Simulation summary

When Sc2InGaSe6 in R3 (-2% biaxial strain in the (0001) plane) is calculated with PBE (remark: doubtful: the gap is so narrow that the bands may be inverted), the directionally averaged hole effective mass (harmonic mean) is 0.442 mₑ.
We ran PBE on CdCoO2 in Cmmm and found that its average volume per atom is 11.8 Å^3/atom.
We ran optB88-vdW on LiAuO in Fddd (under uniaxial strain of -1.5% in the [100] direction) (remark: doubtful: it relaxed to a cell whose proportions differ from the given one's by over 8%) and found that its strain-induced change in total energy is 0.788 meV per atom and its uniaxial stress (+ tensile, − compressive) is -1.191 GPa.
When Ni4MnCu3 in I4/mmm ((001) in-plane biaxial strain of +0.5%) is calculated with PBE, the average volume per atom is 11.6 Å^3/atom.
We ran HSE06@PBE on LaLuO3 in R-3c and found that its calculated direct band gap is 6.288 eV. Experiment gives LaLuO3 (perovskite, Pnma) an optical gap of 5.6 eV.
We ran PBEsol on double perovskite MgLa2TiO6 (under uniaxial strain of +1.6% in the [100] direction) and found that its directionally averaged hole effective mass (harmonic mean) is 1.125 mₑ, its strain-induced change in total energy is 2.000 meV per atom and its uniaxial stress (+ tensile, − compressive) is 3.527 GPa.
When Zn3SSeTe in P3m1 is calculated with PBEsol (remark: without LO-TO splitting), the highest phonon wavenumber at q = 0 (without LO–TO splitting) is 303 cm⁻¹.
We ran PBEsol on rutile GeO2 and found that its lowest zone-centre optic mode frequency (negative when imaginary) is 150.7 cm⁻¹.
We ran TPSS on Cd2Hg3Se3Te2 in R3m (remark: doubtful: it includes the strain energy of another functional's geometry) and found that its ΔH_f is -0.27 eV/atom.
When Na4ZrCO6 in C2 ((010) in-plane biaxial strain of +3%) is calculated with PBE, the average volume per atom is 15.1 Å^3/atom.
We ran MACE-MPA-0 (machine-learned potential) on Li2NbBiO6 in R3 ((0001) in-plane biaxial strain of +2.4%) and found that its average volume per atom is 12.9 Å^3/atom.
We ran GFN1-xTB (tight binding) on Ga5InN6 in Cm and found that its average volume per atom is 13.6 Å^3/atom.
When Hf5SiN8 in R-3m is calculated with PET-OMat-S (machine-learned potential) (remark: without LO-TO splitting), the highest phonon wavenumber at q = 0 (without LO–TO splitting) is 818 cm⁻¹.
We ran SevenNet-0 (machine-learned potential) on InGa2AlO6 in R3 and found that its bulk modulus B_0 is 185 GPa.
We ran PBEsol on Sr2CaF6 in Immm ((001) in-plane biaxial strain of +2.4%) (remark: without LO-TO splitting) and found that its highest phonon wavenumber at q = 0 (without LO–TO splitting) is 331 cm⁻¹.
When TaP in I41md is calculated with r2SCAN, the Debye temperature Θ_D from the average sound velocity is 438.7 K.